1. Ba2MgPd2 (C2/m): DFT (r2SCAN) imaginary part of the interband dielectric function at 0.5 eV 53, imaginary part of the interband dielectric function at 0.75 eV 38, imaginary part of the interband dielectric function at 1 eV 23, imaginary part of the interband dielectric function at 1.25 eV 21, imaginary part of the interband dielectric function at 1.5 eV 15, imaginary part of the interband dielectric function at 2 eV 12
2. Mg3NiRu2Sn3 (P-62m): DFT (r2SCAN) imaginary part of the interband dielectric function at 3 eV 13, imaginary part of the interband dielectric function at 5 eV 13
3. Y3Mg3Zn8 (Immm): DFT (r2SCAN) imaginary part of the interband dielectric function at 3 eV 10, imaginary part of the interband dielectric function at 5 eV 6.0
4. Hf2Cu2Zn15 (R-3m): DFT (r2SCAN) imaginary part of the interband dielectric function at 3 eV 21, imaginary part of the interband dielectric function at 5 eV 7.5
5. Ba4Mg3Zn (P4/mmm): DFT (r2SCAN) imaginary part of the interband dielectric function at 0.5 eV 42, imaginary part of the interband dielectric function at 0.75 eV 34, imaginary part of the interband dielectric function at 1 eV 21, imaginary part of the interband dielectric function at 1.25 eV 11, imaginary part of the interband dielectric function at 1.5 eV 9.3, imaginary part of the interband dielectric function at 2 eV 13
6. ScMg2Co (P4mm): DFT (r2SCAN) imaginary part of the interband dielectric function at 0.5 eV 51, imaginary part of the interband dielectric function at 0.75 eV 46, imaginary part of the interband dielectric function at 1 eV 37, imaginary part of the interband dielectric function at 1.25 eV 26, imaginary part of the interband dielectric function at 1.5 eV 20, imaginary part of the interband dielectric function at 2 eV 16
7. Ba2Au4Ge3Bi (P-4m2): DFT (r2SCAN) imaginary part of the interband dielectric function at 0.5 eV 70, imaginary part of the interband dielectric function at 0.75 eV 34, imaginary part of the interband dielectric function at 1 eV 24, imaginary part of the interband dielectric function at 1.25 eV 19, imaginary part of the interband dielectric function at 1.5 eV 16, imaginary part of the interband dielectric function at 2 eV 11
8. Hf2V3Ru (R-3m): DFT (r2SCAN) imaginary part of the interband dielectric function at 0.5 eV 75, imaginary part of the interband dielectric function at 0.75 eV 60, imaginary part of the interband dielectric function at 1 eV 40, imaginary part of the interband dielectric function at 1.25 eV 40, imaginary part of the interband dielectric function at 1.5 eV 46, imaginary part of the interband dielectric function at 2 eV 37